Simulation summary

## wurtzite GaN in P63mc, Al on Ga's site next to Mn on Ga's site, charge +1, spin 3/2, about C1 symmetry, nucleus: Mn with 4 N at 1.87 to 1.93 Å, part of the defect and with the most spin
DD-PBE0 on HSE06 geometries results
remark: transition-metal guests' couplings missed their lab check; the orbital term is left out, and may be large
isotropic ⁵⁵Mn HFC a_iso: -88.0 MHz
⁵⁵Mn anisotropic hyperfine coupling b (A∥ = a + 2b): -27.5 MHz